Computed values

the (112) tetragonal Ti3MoAl2 surface in I4/mmm, #139 was studied in r2SCAN meta-GGA, where its work function φ equals 3.8 eV.
the (103) tetragonal YRh2Ge2 surface in I4/mmm, #139 was studied in r2SCAN meta-GGA, where its work function φ equals 4.3 eV.
Within r2SCAN meta-GGA, the (11-20) trigonal MgPd2Al2 surface in P-3m1, #164 is found to have a work function φ of 4.2 eV.
the (001) orthorhombic MgRuSi surface in Pnma, #62 was studied in r2SCAN meta-GGA, where its work function φ equals 4.0 eV.